DFT results

dissociation of adsorbed CH3CH2CH into adsorbed CH3CH2C and adsorbed H on the Ru/Si-terminated (110) surface of CsCl-type RuSi; r²SCAN+rVV10//rev-vdW-DF2 (remark: the same calculation in rev-vdW-DF2 missed its lab check); energy barrier for the surface reaction from the adsorbed initial state: 0.21 eV
reaction Ru(C2H5)Cp(CO)2* → RuCp(CO)2* + C2H5* on Ru(0001) precovered with 1.3 (Cp) per nm², in-plane cell area 1.59 nm²; RPBE//rev-vdW-DF2; energy barrier for the surface reaction from the adsorbed initial state: 0.65 eV; energy of the activated complex relative to the reactant in the gas phase: 0.45 eV; transition-state destabilization relative to the clean surface, both energies referenced to the gas (positive = less stable): 0.14 eV
elementary step SiH3N(CH3)2* → SiH2N(CH3)2* + H* on the Ni-terminated (100) surface of δ-Ni2Si (axes b < a < c); rev-vdW-DF2 (remark: this method missed its lab check; it probably has a faster way to split); energy barrier for the surface reaction from the adsorbed initial state: 0.16 eV; energy of the activated complex relative to the reactant in the gas phase: -2.10 eV
loss of one H atom from adsorbed CHCHCHCHCCHO to the Ir(211) surface, leaving CCHCHCHCCHO* and H*; optB88-vdW//rev-vdW-DF2 (remark: the same calculation in rev-vdW-DF2 missed its lab check); energy barrier for the surface reaction from the adsorbed initial state: 0.96 eV
elementary step cyclo[CH(SiH3)CHCHCHCH]* → cyclo[CH(SiH2)CHCHCHCH]* + H* on the Co/Si-terminated CoSi(100) surface; rev-vdW-DF2 (remark: this method missed its lab check; the barrier may be too low, as DFT didn't follow the whole path; it probably has a faster way to split); energy barrier for the surface reaction from the adsorbed initial state: 0.15 eV; energy of the activated complex relative to the reactant in the gas phase: -1.96 eV
Si3H8(ads) → SiH3SiH2(ads) + SiH3(ads) on TiSi(210) (Si termination, cell axes b < c < a); RPBE//rev-vdW-DF2 (remark: an adsorbate has partly split; it probably has a faster way to split); energy barrier for the surface reaction from the adsorbed initial state: 0.33 eV
MoH* → Mo* + H* on Mo(111); r²SCAN+rVV10//rev-vdW-DF2 (remark: the same calculation in rev-vdW-DF2 missed its lab check); energy barrier for the surface reaction from the adsorbed initial state: 0.28 eV
the reaction Ti(C6H6)* → Ti(cyclo[CCHCHCHCHCH])* + H* on Al-terminated Al3Ti(110); rev-vdW-DF2 (remark: this method missed its lab check); energy barrier for the surface reaction from the adsorbed initial state: 1.77 eV
MoOBr* → MoBr* + O* on Si-terminated tetragonal MoSi2(112) with 12.1 O/nm² preadsorbed, in-plane cell area 1.24 nm²; rev-vdW-DF2 (remark: this method missed its lab check on clean surfaces' barriers; the surface itself rearranges; the layer rearranges into a higher form than its reference, and a lower one may exist; the layer has a lower arrangement that the search missed; the barrier may be too high, as the path starts above the reactants' lowest state; may include a further rebuilding of the surface); energy barrier for the surface reaction from the adsorbed initial state: 2.38 eV
SiHN(CH3)2(ads) → SiN(CH3)2(ads) + H(ads) on C54-TiSi2(131) (Si/Ti termination, a < b < c); RPBE//rev-vdW-DF2; energy barrier for the surface reaction from the adsorbed initial state: 0.53 eV
decomposition of adsorbed CNH to adsorbed NH and adsorbed atomic carbon on the W(110) surface; rev-vdW-DF2 (remark: this method missed its lab check); energy barrier for the surface reaction from the adsorbed initial state: 0.92 eV
the reaction Mo(N(CH3)2)(NH2)* → Mo(N(CH3)2)* + NH2* on Mo/N-terminated β-Mo2N(001); r²SCAN+rVV10//rev-vdW-DF2 (remark: the same calculation in rev-vdW-DF2 missed its lab check); energy barrier for the surface reaction from the adsorbed initial state: 1.07 eV
reaction cyclo[CH2CH2CH2CH2CH2CH]* → cyclo[CH2CH2CH2CH2CHCH]* + H* on Al-terminated γ-TiAl(110); r²SCAN+rVV10//rev-vdW-DF2 (remark: the same calculation in rev-vdW-DF2 missed its lab check; the slab's lower magnetic state isn't used); energy barrier for the surface reaction from the adsorbed initial state: 1.07 eV
loss of one Cl atom from adsorbed Al(CH2CHCH2)Cl2 to the Al/Ni-terminated NiAl(110) surface, leaving Al(CH2CHCH2)Cl* and Cl*; RPBE//rev-vdW-DF2 (remark: the top lies below the separated reactants or products); energy barrier for the surface reaction from the adsorbed initial state: 0.31 eV; energy of the activated complex relative to the reactant in the gas phase: -0.31 eV
the reaction BHOC(CH3)(CHC(CH3)(O))* → BOC(CH3)(CHC(CH3)(O))* + H* on Rh(111); optB88-vdW//rev-vdW-DF2 (remark: the same calculation in rev-vdW-DF2 missed its lab check); energy barrier for the surface reaction from the adsorbed initial state: 0.01 eV
loss of one H atom from adsorbed CH3N(CH)CH2CH2N(CH2)CH3 to the Al/Co-terminated CoAl(110) surface, leaving CH3N(C)CH2CH2N(CH2)CH3* and H*; rev-vdW-DF2 (remark: this method missed its lab check); energy barrier for the surface reaction from the adsorbed initial state: 0.26 eV
SiFI3(ads) → SiI3(ads) + F(ads) on Si-terminated PtSi(011) (axes b < a < c); r²SCAN+rVV10//rev-vdW-DF2 (remark: the same calculation in rev-vdW-DF2 missed its lab check; a pose with a barely broken bond is lower; the path may rise further; only an estimate, as no saddle converged; further bonds break past the saddle); energy barrier for the surface reaction from the adsorbed initial state: 0.15 eV
the reaction BHCl2* → BCl2* + H* on Ni(111); optB88-vdW//rev-vdW-DF2 (remark: the same calculation in rev-vdW-DF2 missed its lab check); energy barrier for the surface reaction from the adsorbed initial state: 0.23 eV; energy of the activated complex relative to the reactant in the gas phase: -1.20 eV
reaction SiHOC(CH3)(CHC(CH3)(O))* → SiOC(CH3)(CHC(CH3)(O))* + H* on Ni/Si-terminated NiSi(010) (axes b < a < c); optB88-vdW//rev-vdW-DF2 (remark: the same calculation in rev-vdW-DF2 missed its lab check); energy barrier for the surface reaction from the adsorbed initial state: 0.44 eV
CHNH2* → CNH2* + H* on the Sc/Si-terminated ScSi(010) surface (lattice constants c < a < b); optB88-vdW//rev-vdW-DF2 (remark: the same calculation in rev-vdW-DF2 missed its lab check; the program warned about an electronic state); energy barrier for the surface reaction from the adsorbed initial state: 0.93 eV
the reaction CoCl2* → CoCl* + Cl* on Co(0001); optB88-vdW//rev-vdW-DF2 (remark: the same calculation in rev-vdW-DF2 missed its lab check; it probably has a faster way to split); energy barrier for the surface reaction from the adsorbed initial state: 0.25 eV; energy of the activated complex relative to the reactant in the gas phase: -3.06 eV
splitting of Ru(CO)4* into Ru(CO)3* and CO* on the RuAl(100) surface with aluminum as the outermost layer; r²SCAN+rVV10//rev-vdW-DF2 (remark: the same calculation in rev-vdW-DF2 missed its lab check; it probably has a faster way to split); energy barrier for the surface reaction from the adsorbed initial state: 0.00 eV; energy of the activated complex relative to the reactant in the gas phase: -3.14 eV
Cl atom transfer from adsorbed SiClI3 to the Si-terminated TaSi2(10-12) surface, leaving SiI3*; rev-vdW-DF2 (remark: this method missed its lab check; the path may rise further; only an estimate, as no saddle converged; further bonds break past the saddle); energy barrier for the surface reaction from the adsorbed initial state: 0.23 eV; energy of the activated complex relative to the reactant in the gas phase: -0.50 eV
H atom transfer from adsorbed CH2OH to the Si-terminated NbSi2(10-12) surface, leaving CHOH*; rev-vdW-DF2 (remark: this method missed its lab check); energy barrier for the surface reaction from the adsorbed initial state: 1.10 eV